{"formula": "4H-SiC", "sg": "P63mc", "case": "Pd-for-C substitution, 4H, C(h) site, neutral defect, directionally averaged", "xc": "PBEsol (partly with r2SCAN force constants) + T-matrix and Boltzmann transport", "remark": "the same calculation in r2SCAN missed its lab check; from a small supercell, whose images affect the defect strongly", "lattice thermal conductivity at 300 K (1e17 defects/cm³) [W/(m K)]": 419, "lattice thermal conductivity at 300 K (1e18 defects/cm³) [W/(m K)]": 384, "lattice thermal conductivity at 300 K (1e19 defects/cm³) [W/(m K)]": 278, "lattice thermal conductivity at 300 K (1e20 defects/cm³) [W/(m K)]": 124}
{"formula": "ZnInGaO4", "sg": "R3m", "case": "Sb on In's site, ordered model, charge +2, no free-carrier scattering, 1e20 defects/cm³", "xc": "HSE06 (partly with r2SCAN force constants) + T-matrix and Boltzmann transport", "remark": "the same calculation in r2SCAN missed its lab check on dopants that give free carriers; the defect's scattering is probably a little low; the real, disordered material conducts heat much less well", "lattice thermal conductivity at 300 K (along c) [W/(m K)]": 16.3}